DFT results

LAK on r2SCAN geometries run on amorphous ternary oxide containing gallium and zinc in a mole ratio of 2 to 1, Ga atom (bonded to 4 O and 1 H; to 5 O without the defect; 1.95 Å from the defect) at an O vacancy holding one H (charge +1; as H on metal; the missing O was bonded to 3 Ga; nearest metals Ga at 1.7 Å, Ga at 2.1 Å, Ga at 3.0 Å, Ga at 3.0 Å and Zn at 3.1 Å) (remark: such values missed their lab check; a learned potential made the glass) finished: NQCC C_Q for Ga-71 = 30.5 MHz
r2SCAN+rVV10 with HSE06 band edges + a polaron self-interaction correction run on zinc-blende CdTe (F-43m), Bi on Cd's site (remark: spin-orbit coupling matters here, and is left out) finished: (0/+1) defect level above the top of the valence band = 1.35 eV, (0/+1) defect level below the bottom of the conduction band = 0.22 eV; vs measured: CdTe (F-43m): defect level above the valence band 0.71 eV (single crystal, for Bi, donor, Cd site)
HSE06-D3//r2SCAN+rVV10 run on Sn(NMe2)4 adsorbed on a free monolayer of WSe2, associative (non-dissociative) adsorption at 0.66 nm⁻² (remark: not checked against measurements) finished: adsorption energy, defined as E(adsorbate/surface) − E(surface) − E(free adsorbate) = -1.13 eV
BEEF-vdW on rev-vdW-DF2 geometries run on clean rutile GeO2(110), ordered monolayer of the carboxylic acid C5H10O2 (R-COOH → RCOO* + H*, R = butyl, H* on a surface anion) (remark: this kind of calculation missed its lab check; sensitive to the slab's thickness; at one density or more, protons moved, so the layer isn't quite the equation's product) finished: packing density with the lowest energy per molecule among 2.8, 3.74 and 4.2 = 2.80 molecules/nm²
HSE06 run on wurtzite GaN (P63mc, no. 186), Ca_{Ga}–V_{N} complex, charge +1, spin 1/2, about Cs symmetry, nucleus: Ga with 4 N at 1.93 to 1.99 Å, 3.04 Å from the atom with the most spin, mean of 2 alike (remark: rough, as it's sensitive to the k-mesh; the isotropic part lacks core polarization) finished: ⁶⁹Ga A-tensor eigenvalue of least magnitude = 27.7 MHz, ⁶⁹Ga principal hyperfine coupling constant (second largest in magnitude) = 28.0 MHz, principal value of A(⁶⁹Ga) with the greatest magnitude = 33.0 MHz
PBEsol on HSE06 geometries run on monoclinic HfO2 (P21/c), Nb on Hf's site next to interstitial H, charge -1, spin 1/2, about C1 symmetry, nucleus: O with 3 Hf at 2.08 to 2.22 Å, 1 H at 2.14 Å and 1 Nb at 2.18 Å, 2.18 Å from the atom with the most spin finished: ¹⁷O Fermi contact term = 3.52 MHz, uniaxial hyperfine constant b of the oxygen-17 nucleus (A∥ = a + 2b) = -3.00 MHz, ¹⁷O quadrupolar coupling constant CQ = -1.40 MHz, spin density integrated over the atom's Voronoi cell = 0.028 electrons
r2SCAN ΔSCF run on amorphous ternary oxide containing indium and gallium in a mole ratio of 1 to 2, O atom (neighbours Ga at 1.87 Å (which has 5 O), In at 2.15 Å (6 O), Ga at 2.17 Å (5 O), In at 2.23 Å (5 O); 2.48 Å from the defect) at interstitial H (charge -1; as H on metal; nearest metals In at 1.8 Å, In at 2.0 Å, Ga at 2.7 Å, Ga at 2.9 Å and Ga at 3.0 Å) (remark: not checked against measurements; a learned potential made the glass; usually not the lowest form at this charge; without the cell's charged background, about 0.2 eV higher per unit of positive charge) finished: ΔEB(O 1s) with respect to the pristine-film O average = -0.98 eV
DD-PBE0 on HSE06 geometries run on 4H-SiC (P63mc, no. 186), defect pair of a Si-on-C antisite defect and a vanadium atom occupying a Si lattice site, 4H polytype, charge +2, spin 1/2, on the hexagonal site of C and the hexagonal site of Si, about Cs symmetry, nucleus: Si with 4 C at 1.86 to 1.93 Å and 1 V at 2.64 Å, 2.64 Å from the atom with the most spin (remark: the isotropic part lacks core polarization) finished: ²⁹Si Fermi contact term = -7.46 MHz, anisotropic part b of the silicon-29 hyperfine interaction (where A∥ = a + 2b) = 0.29 MHz
HSE06 on r2SCAN geometries run on amorphous ternary oxide containing indium and zinc in a mole ratio of 2 to 1, O atom (of a hydroxyl; neighbours Zn at 2.11 Å (which has 4 O), In at 2.35 Å (6 O), In at 2.44 Å (6 O); H at 0.972 Å; 0.97 Å from the defect) at interstitial H (charge +1; as a hydroxyl; nearest metals Zn at 2.4 Å, In at 2.8 Å, In at 2.8 Å, In at 2.9 Å and In at 3.2 Å) (remark: such values missed their lab check; a learned potential made the glass) finished: C_Q (e²qQ/h) of ¹⁷O = -6.11 MHz, ηQ = 0.24
r2SCAN+rVV10 on r2SCAN geometries run on extra Be atom in fluorosilicate glass (SiOF) with 7% F, midgap Fermi level (remark: not checked against measurements; the glass is a bond-switching model; no lower charge was tried) finished: q of the most stable charge state = 0.00 e
rev-vdW-DF2 run on low-cristobalite SiO2(101) (single-silanol coverage: 4.9 nm⁻²), band of the bend of OH bonded to Ge (the higher in wavenumber of 2 such; one mode per cell) at the reacting site after the step Ge-O-H* + HfCl4 → Ge-O-HfCl3* + HCl (earlier: GeCl4 binds at O-H and loses Cl as HCl, then H2O replaces the grafted group's Cl with OH, releasing HCl (three times)), computational cell 1.6 nm² in area (remark: such values missed their lab check in r2SCAN+rVV10; the product may have lower forms) finished: harmonic frequency = 1254 cm^-1
PBEsol run on bare Mo(110), band of the symmetric C-H stretch of CH2 bonded to C and three Mo (one mode per cell) at the reacting site after the step ZnEt2 → ZnEt* + Et*, 1.1 nm² cell (remark: the product may have lower forms) finished: d_avg of the bonds involved in the stretching mode = 1.145 Å
r2SCAN+rVV10//rev-vdW-DF2 run on N2H4 adsorbed on Rh(211) precovered with 1.7 hfac per nm², 1.78 nm² cell, hfac: hexafluoroacetylacetonate (remark: the same calculation in rev-vdW-DF2 missed its lab check on clean surfaces; the layer rearranges into a higher form than its reference, and a lower one may exist; the layer has a lower arrangement that the search missed; the search may have missed a lower arrangement of the layer; the slab's lower magnetic state isn't used) finished: energy of adsorption (negative = exothermic) = -2.64 eV
RPBE ΔSCF on r2SCAN+rVV10 geometries run on clean C54 TiSi2(001) surface, Si atom (in C3H9Si; bonded to 3 C, and to Si of the surface) of reacted SiMe3F (split into C3H9Si (on Si and Ti) and F (on Ti)), surface coverage 0.64 nm⁻² (remark: not checked against measurements; the thin slab distorts; the surface is metastable, as it has a lower form; other products may be lower) finished: core-level Si 2p3/2 binding-energy shift (relative to Si bonded to F and 3 C in gaseous SiMe3F, after adding the adsorbate-free surface's work function) = -3.24 eV
r2SCAN on HSE06 geometries run on monoclinic ZrO2 (P21/c), Ga on Zr's site next to Si on Zr's site, charge 0, spin 1/2, about C1 symmetry, nucleus: Zr with 7 O at 2.06 to 2.22 Å, 2.22 Å from the atom with the most spin (remark: a lower, rearranged state exists; the isotropic part is numerically unsure by about 3 MHz; the isotropic part lacks core polarization; in a test radical the isotropic part was over 25% off the all-electron value) finished: isotropic component of the ⁹¹Zr hyperfine tensor = 10.2 MHz
r2SCAN+rVV10//rev-vdW-DF2 run on reaction Ru(EtCp)(dmpd)* + O* → Ru(dmpd)* + cyclo[C(CH2CH3)CHCH(O)CHCH]* on Ru(10-11), dmpd: 2,4-dimethylpentadienyl (remark: the same calculation in rev-vdW-DF2 missed its lab check; only an estimate, as no saddle converged) finished: activation energy Ea (reference: reactants adsorbed separately) = 1.48 eV
HSE06 run on O vacancy with added 2 F near the interface of SiO2 on Si(001) (model 2), 5.2 Å from interface 1 on the amorphous SiO2 side (remark: one site in one model) finished: total spin magnetisation in charge state 0 = 0.00 μB
DD-PBE0 on HSE06 geometries run on zinc-blende BN, B_{N}, charge -1, spin 1/2, about C3v symmetry, nucleus: B with 3 N at 1.57 to 1.59 Å and 1 B at 1.60 Å, 1.6 Å from the atom with the most spin, mean of 3 alike finished: isotropic component of the boron-11 hyperfine interaction = 5.72 MHz, dipolar hyperfine coupling T of ¹¹B (A∥ = a_iso + 2T) = 4.02 MHz, ¹¹B nuclear quadrupole coupling eQV_zz/h = -2.64 MHz, spin density integrated over the atom's Voronoi cell = 0.025 electrons
r2SCAN+rVV10//rev-vdW-DF2 run on the reaction Co(tmeda)Cl* → CoCl* + tmeda* on Co(0001), tmeda: tetramethylethylenediamine (remark: this method puts whole depositions too far uphill; a pose with a barely broken bond is lower) finished: ΔE of reaction with adsorbates at infinite separation = 0.47 eV
r2SCAN run on bixbyite In2O3, N_{O}, spin magnetic moments of 0 and 1 μB in charge states +1 and 0, respectively (remark: one charge is never the lowest (negative U); from an extrapolated curve; such values missed their lab check) finished: E_rel (q = +1, from the q = 0 geometry) = 1.24 eV, E_rel (q = 0, from the q = +1 geometry) = 3.36 eV
rev-vdW-DF2 run on AlH(CH3)2* → Al(CH3)2* + H* on F-precovered Al/Ir-terminated IrAl(110) (9.8 F/nm²), slab area 1.02 × 10⁻¹⁴ cm² per cell (remark: this method missed its lab check on clean surfaces' barriers; the surface itself rearranges; an adsorbed state may be short-lived; the layer has a lower arrangement that the search missed; the saddle has no imaginary mode on a rigid slab; the layer rearranges into a higher form than its reference, and a lower one may exist; the search may have missed a lower arrangement of the layer; may include a further rebuilding of the surface) finished: Ea of the reverse step, with the products adsorbed apart as the reference = 0.31 eV
rev-vdW-DF2 run on solid B3N9Cl6 (SMILES N#[N+]N1[B-](Cl)(Cl)N([N+]#N)[B-](Cl)(Cl)N([N+]#N)[B-]1(Cl)Cl), molecular solid, P21/c, 4 f.u. per primitive cell (remark: this method missed its lab check on differences between like compounds; melting and decomposition are ignored; a very soft mode may overstate the entropy and pressure; this functional's sublimation energies depend on the pseudopotentials) finished: log10(p_vap/Pa) at 0 °C = -1.1, log10(p_vap/Pa) at 25 °C = 0.4, log10(p_vap/Pa) at 50 °C = 1.7, log10(p_vap/Pa) at 100 °C = 3.8, subl. temp. (VP = 1 mmHg) = 331 K
r2SCAN run on cubic TiRu (Pm-3m, no. 221), C bound to the Ti vacancy, C neighbors: 4 Ru + 1 Ti, incl. vacancy formation energy, μ(C) = μ(diamond), μ(Ti) = μ(elemental Ti) (remark: not checked against measurements) finished: dissolution energy neglecting zero-point vibrations = 4.93 eV
r2SCAN with semicore states run on amorphous ternary oxide containing gallium and zinc in a mole ratio of 1 to 5, Ga atom (bonded to 4 O at 1.82 to 1.91 Å), melt-quench model no. 5, without defects (remark: such values missed their lab check; a learned potential made the glass) finished: NQCC C_Q for Ga-71 = -18.5 MHz